Simulation summary

transition state in the aqueous cleavage of the Ge-Si bond of Ge(GeH3)2(OH)-SiH3 (a cluster model of SiGe) by HF, 3 further explicit waters, etchant at 1 mol/L, direct path with no adduct; at this point: Ge-F forms, Ge-Si breaks and 2 H transfers by ωB97M-V/SMD//B3LYP-D4 -> charge of the central Ge in Knizia's intrinsic atomic orbital scheme 0.92 e, leaving-silicon IAO charge -0.23 e, Ge-F Wiberg bond order (forming bond) 0.57
second intermediate in the aqueous oxidation of the Ge-Si bond of GeH(SiH3)2-SiH3 (a cluster model of SiGe) by HO2⁻, 3 further explicit waters, etchant at 1 mol/L, multistep oxidation; at this point: with the bond broken and nothing in its place by ωB97M-V/SMD//B3LYP-D4 -> charge of the central Ge in Knizia's intrinsic atomic orbital scheme -0.53 e, leaving-silicon IAO charge 1.01 e
third transition state in the aqueous cleavage of the Ge-Si bond of Ge(SiH3)(OH)2-SiH3 (a cluster model of SiGe) by water (helped by NH3), 3 further explicit waters, etchant at 1 mol/L, associative path; at this point: H transfer by ωB97M-V/SMD//B3LYP-D4 -> charge of the central Ge in Knizia's intrinsic atomic orbital scheme 1.29 e, leaving-silicon IAO charge -0.04 e
transition state 2 of the GeH2(SiH3)-SiH3 + OH⁻ reaction in aqueous solution (Ge–Si scission, cluster model of SiGe), 3 further explicit waters, etchant at 1 mol/L, direct path with no adduct; at this point: H transfer by ωB97M-V/SMD//B3LYP-D4 -> charge of the central Ge in Knizia's intrinsic atomic orbital scheme 0.63 e, leaving-silicon IAO charge 0.03 e
second transition state in the aqueous cleavage of the Ge-Ge bond of GeH2(OH)-GeH3 (a cluster model of germanium) by water, 3 further explicit waters, in pure water, direct path with no adduct; at this point: H transfer by ωB97M-V/SMD//B3LYP-D4 -> charge of the central Ge in Knizia's intrinsic atomic orbital scheme 1.18 e, leaving-germanium IAO charge -0.19 e
first intermediate in the aqueous cleavage of the Ge-Ge bond of Ge(GeH3)3-GeH3 (a cluster model of germanium) by water, 3 further explicit waters, in pure water, direct path with no adduct; at this point: with the bond broken and a new group on the center by ωB97M-V/SMD//B3LYP-D4 -> charge of the central Ge in Knizia's intrinsic atomic orbital scheme 0.42 e, leaving-germanium IAO charge -0.37 e, WBI of the newly formed Ge–O bond 0.69
third intermediate in the aqueous oxidation of the Ge-Si bond of Ge(OH)3-SiH3 (a cluster model of SiGe) by HO2⁻, 3 further explicit waters, etchant at 1 mol/L, multistep oxidation; at this point: with the bond broken and nothing in its place by ωB97M-V/SMD//B3LYP-D4 -> charge of the central Ge in Knizia's intrinsic atomic orbital scheme 0.82 e, leaving-silicon IAO charge 1.05 e
the second transition state in the aqueous cleavage of the Ge-Ge bond of GeH3-GeH3 (a cluster model of germanium) by OH⁻, 3 further explicit waters, etchant at 1 mol/L, direct path with no adduct; at this point: H transfer by ωB97M-V/SMD//B3LYP-D4 -> charge of the central Ge in Knizia's intrinsic atomic orbital scheme 0.78 e, leaving-germanium IAO charge -0.04 e
second intermediate in the aqueous cleavage of the Ge-Ge bond of Ge(GeH3)(OH)2-GeH3 (a cluster model of germanium) by F⁻ with NH4⁺, 3 further explicit waters, etchant at 1 mol/L, its parts already together, associative path; at this point: with the bond broken and a new group on the center by ωB97M-V/SMD//B3LYP-D4 -> charge of the central Ge in Knizia's intrinsic atomic orbital scheme 1.38 e, leaving-germanium IAO charge -0.38 e, WBI of the newly formed Ge–F bond 0.59
the second intermediate in the aqueous cleavage of the Ge-Si bond of Ge(OSiH3)(SiH3)2-SiH3 (a cluster model of SiGe under its native oxide) by F⁻, 3 further explicit waters, etchant at 1 mol/L, associative path; at this point: with the bond broken and a new group on the center by ωB97M-V/SMD//B3LYP-D4 -> charge of the central Ge in Knizia's intrinsic atomic orbital scheme 0.86 e, leaving-silicon IAO charge -0.30 e, WBI of the newly formed Ge–F bond 0.49
TS3 (aqueous Ge–Si cleavage by HF2⁻, Ge(SiH3)(OH)2-SiH3 cluster model of SiGe), 1 further explicit water, etchant at 1 mol/L, associative path; at this point: 3 H transfers by ωB97M-V/SMD//B3LYP-D4 -> charge of the central Ge in Knizia's intrinsic atomic orbital scheme 1.35 e, leaving-silicon IAO charge -0.06 e
the third transition state in the aqueous cleavage of the Ge-Ge bond of Ge(GeH3)(OH)2-GeH3 (a cluster model of germanium) by HF with acetic acid, 3 further explicit waters, etchant at 1 mol/L, its parts already together, associative path; at this point: 2 H transfers by ωB97M-V/SMD//B3LYP-D4 -> charge of the central Ge in Knizia's intrinsic atomic orbital scheme 1.40 e, leaving-germanium IAO charge -0.27 e
the fourth transition state in the aqueous oxidation of the Ge-Si bond of Ge(OH)2F-SiH3 (a cluster model of SiGe) by HO2⁻, 3 further explicit waters, etchant at 1 mol/L, multistep oxidation; at this point: Si-O forms and 2 H transfers by ωB97M-V/SMD//B3LYP-D4 -> charge of the central Ge in Knizia's intrinsic atomic orbital scheme 0.91 e, leaving-silicon IAO charge 1.00 e
the second intermediate in the aqueous oxidation of the Ge-Si bond of Ge(SiH3)(OH)2-SiH3 (a cluster model of SiGe) by H2O2, 3 further explicit waters, etchant at 1 mol/L, multistep oxidation; at this point: with the bond broken and nothing in its place by ωB97M-V/SMD//B3LYP-D4 -> charge of the central Ge in Knizia's intrinsic atomic orbital scheme 0.39 e, leaving-silicon IAO charge 1.02 e
the second intermediate in the aqueous cleavage of the Ge-Sn bond of GeH2(OH)-SnH3 (a cluster model of GeSn) by HF2⁻, 3 further explicit waters, etchant at 1 mol/L, direct path with no adduct; at this point: with the bond broken and a new group on the center by ωB97M-V/SMD//B3LYP-D4 -> charge of the central Ge in Knizia's intrinsic atomic orbital scheme 1.24 e, leaving-tin IAO charge -0.20 e
sixth transition state in the aqueous cleavage of the Ge-O bond of GeF3-OGe(OH)3 (a cluster model of GeO2) by H2O2 (keeping its O-O bond), 3 further explicit waters, etchant at 1 mol/L, associative path; at this point: Ge-O breaks by ωB97M-V/SMD//B3LYP-D4 -> charge of the central Ge in Knizia's intrinsic atomic orbital scheme 1.86 e, leaving-oxygen IAO charge -0.86 e
the second transition state in the aqueous oxidation of the Ge-Si bond of GeF3-SiH3 (a cluster model of SiGe) by H2O2, 3 further explicit waters, etchant at 1 mol/L, multistep oxidation; at this point: Ge-O forms, O-O breaks and H transfer by ωB97M-V/SMD//B3LYP-D4 -> charge of the central Ge in Knizia's intrinsic atomic orbital scheme 1.12 e, leaving-silicon IAO charge 1.02 e, Ge-O Wiberg bond order (forming bond) 0.35
second intermediate in the aqueous cleavage of the Ge-Si bond of Ge(OH)2F-SiH3 (a cluster model of SiGe) by F⁻, 3 further explicit waters, etchant at 1 mol/L, associative path; at this point: with the bond broken and a new group on the center by ωB97M-V/SMD//B3LYP-D4 -> charge of the central Ge in Knizia's intrinsic atomic orbital scheme 1.88 e, leaving-silicon IAO charge -0.20 e
second intermediate in the aqueous oxidation of the Ge-Si bond of GeHF2-SiH3 (a cluster model of SiGe) by HO2⁻, 3 further explicit waters, etchant at 1 mol/L, multistep oxidation; at this point: with the bond broken and nothing in its place by ωB97M-V/SMD//B3LYP-D4 -> charge of the central Ge in Knizia's intrinsic atomic orbital scheme 0.58 e, leaving-silicon IAO charge 1.01 e
intermediate formed during Ge–Si scission of the SiGe model cluster Ge(SiH3)(OH)2-SiH3 by aqueous NH3, 3 further explicit waters, etchant at 1 mol/L, direct path with no adduct; at this point: with the bond broken and a new group on the center by ωB97M-V/SMD//B3LYP-D4 -> charge of the central Ge in Knizia's intrinsic atomic orbital scheme 1.27 e, leaving-silicon IAO charge -0.26 e, WBI of the newly formed Ge–N bond 0.59
fourth transition state in the aqueous cleavage of the Ge-Ge bond of Ge(SiH3)2(OH)-GeH3 (a cluster model of SiGe) by water, 3 further explicit waters, in pure water, associative path; at this point: H transfer by ωB97M-V/SMD//B3LYP-D4 -> charge of the central Ge in Knizia's intrinsic atomic orbital scheme 0.80 e, leaving-germanium IAO charge -0.20 e
second intermediate in the aqueous oxidation of the Ge-Si bond of Ge(SiH3)2(OH)-SiH3 (a cluster model of SiGe) by H2O2, 3 further explicit waters, etchant at 1 mol/L, multistep oxidation; at this point: with the bond broken and nothing in its place by ωB97M-V/SMD//B3LYP-D4 -> charge of the central Ge in Knizia's intrinsic atomic orbital scheme -0.09 e, leaving-silicon IAO charge 1.00 e
intermediate in the aqueous cleavage of the Ge-Ge bond of Ge(GeH3)2(OH)-GeH3 (a cluster model of germanium) by HF2⁻, 3 further explicit waters, etchant at 1 mol/L, direct path with no adduct; at this point: with the bond broken and a new group on the center by ωB97M-V/SMD//B3LYP-D4 -> charge of the central Ge in Knizia's intrinsic atomic orbital scheme 0.94 e, leaving-germanium IAO charge -0.38 e, WBI of the newly formed Ge–F bond 0.56
third intermediate in the aqueous oxidation of the Ge-Si bond of Ge(OH)3-SiH3 (a cluster model of SiGe) by H2O2, 3 further explicit waters, etchant at 1 mol/L, multistep oxidation; at this point: with the bond broken and nothing in its place by ωB97M-V/SMD//B3LYP-D4 -> charge of the central Ge in Knizia's intrinsic atomic orbital scheme 0.89 e, leaving-silicon IAO charge 1.04 e
fourth transition state in the aqueous oxidation of the Ge-Si bond of Ge(OH)3-SiH3 (a cluster model of SiGe) by H2O2, 3 further explicit waters, etchant at 1 mol/L, multistep oxidation; at this point: Si-O breaks and H transfer by ωB97M-V/SMD//B3LYP-D4 -> charge of the central Ge in Knizia's intrinsic atomic orbital scheme 0.86 e, leaving-silicon IAO charge 1.03 e
third transition state in the aqueous oxidation of the Ge-Si bond of Ge(SiH3)2(OH)-SiH3 (a cluster model of SiGe) by HO2⁻, 3 further explicit waters, etchant at 1 mol/L, multistep oxidation; at this point: Ge-O forms and O-O breaks by ωB97M-V/SMD//B3LYP-D4 -> charge of the central Ge in Knizia's intrinsic atomic orbital scheme -0.03 e, leaving-silicon IAO charge 1.03 e, Ge-O Wiberg bond order (forming bond) 0.13
third intermediate in the aqueous oxidation of the Ge-Ge bond of GeF3-GeH3 (a cluster model of germanium) by peracetic acid, 3 further explicit waters, etchant at 1 mol/L, multistep oxidation; at this point: with the bond broken and nothing in its place by ωB97M-V/SMD//B3LYP-D4 -> charge of the central Ge in Knizia's intrinsic atomic orbital scheme 1.01 e, leaving-germanium IAO charge 0.79 e
the third transition state in the aqueous cleavage of the Ge-H bond of Ge(GeH3)2F-H (a cluster model of germanium) by OH⁻, 3 further explicit waters, etchant at 1 mol/L, associative path; at this point: H transfer by ωB97M-V/SMD//B3LYP-D4 -> charge of the central Ge in Knizia's intrinsic atomic orbital scheme 0.94 e, leaving-hydrogen IAO charge -0.47 e
third transition state in the aqueous cleavage of the Ge-Ge bond of Ge(OH)3-GeH3 (a cluster model of germanium) by water, 3 further explicit waters, in pure water, associative path; at this point: 2 H transfers by ωB97M-V/SMD//B3LYP-D4 -> charge of the central Ge in Knizia's intrinsic atomic orbital scheme 1.76 e, leaving-germanium IAO charge -0.12 e
the intermediate in the aqueous cleavage of the Ge-Si bond of Ge(OSiH3)2(SiH3)-SiH3 (a cluster model of SiGe under its native oxide) by water, 3 further explicit waters, in pure water, direct path with no adduct; at this point: with the bond broken and a new group on the center by ωB97M-V/SMD//B3LYP-D4 -> charge of the central Ge in Knizia's intrinsic atomic orbital scheme 1.30 e, leaving-silicon IAO charge -0.21 e
the second intermediate in the aqueous oxidation of the Ge-Si bond of GeH(OH)2-SiH3 (a cluster model of SiGe) by H2O2, 3 further explicit waters, etchant at 1 mol/L, multistep oxidation; at this point: with the bond broken and nothing in its place by ωB97M-V/SMD//B3LYP-D4 -> charge of the central Ge in Knizia's intrinsic atomic orbital scheme 0.47 e, leaving-silicon IAO charge 1.02 e
second intermediate in the aqueous cleavage of the Ge-Si bond of Ge(SiH3)(OH)2-SiH3 (a cluster model of SiGe) by water (helped by ethylenediamine), 3 further explicit waters, etchant at 1 mol/L, associative path; at this point: with the bond broken and a new group on the center by ωB97M-V/SMD//B3LYP-D4 -> charge of the central Ge in Knizia's intrinsic atomic orbital scheme 1.30 e, leaving-silicon IAO charge -0.28 e